Computed values

tetragonal ordered Cs1.5Rb0.5Te in P-4m2, No. 115, neutral vacant Te site, 24-atom supercell, referenced to the pure elements / r²SCAN+D4 / formation energy E_f 4.07 eV
RbTl3I4 in Cmmm, neutral O interstitial, 32-atom cell, from the pure elements / DFT (r2SCAN) (remark: doubtful: it includes the strain energy of another functional's geometry) / formation energy E_f 0.51 eV